Q: What does HISS+SOC give for a (11-20)-oriented film of Y3C2 (thickness t ≈ 7 Å) (remark: doubtful: this k-mesh is coarse for a metal)?
A: The electron work function is 2.40 eV.

Q: What does PBEsol give for the (100) surface of LaPdSn2 in Cmcm (6.7 Å film)?
A: The electron work function is 3.84 eV.

Q: What does r2SCAN+SOC give for the (110) surface of MgSc2In in Pmmm (5.2 Å film)?
A: The electron work function is 3.77 eV.

Q: What does r2SCAN give for the (001) surface of NbAu2 in I4/mmm (12.1 Å film)?
A: The electron work function is 4.34 eV.

Q: What does r2SCAN+D3(BJ) give for the (10-10) surface of Ti4Ru in R-3m (8.9 Å film)?
A: The electron work function is 3.44 eV.

Task: estimate the vdW-DF2 result for the (010) facet of La2PdCu in Amm2 (slab thickness = 7.9 Å).
Answer: electron work function 3.37 eV

Q: What does LDA give for the (11-20) facet of MgB in R-3m (slab thickness = 6.2 Å)?
A: The electron work function is 4.25 eV.

Task: estimate the r2SCAN+rVV10 result for the (100) facet of NbNi2Al5 in I4/mmm (slab thickness = 9.8 Å).
Answer: electron work function 4.56 eV

Task: estimate the optB86b-vdW result for the (100) facet of LaNiCuAl2 in P4/nmm (slab thickness = 8.4 Å).
Answer: electron work function 3.87 eV

Q: What does HSE06 give for the (001) facet of Pd3AgZn in C2/m (slab thickness = 21.1 Å)?
A: The electron work function is 4.34 eV.

Task: estimate the PBEsol result for the (110) facet of Sr3Pd2Ge4 in C2/m (slab thickness = 7.8 Å).
Answer: electron work function 3.46 eV

Task: estimate the PBEsol result for the (100) facet of Fe3Pt4Ni2 in C2/m (slab thickness = 15.7 Å).
Answer: electron work function 4.75 eV